Computed values

[PBEsol, with HSE06's band energies] CsPrS2 (R-3m): hole mobility in the basal plane, where the crystal is tetragonal, trigonal or hexagonal = 14 cm²/(V s), electron mobility along c, where the crystal is tetragonal, trigonal or hexagonal = 34 cm²/(V s), ambipolar mobility = 18 cm²/(V s)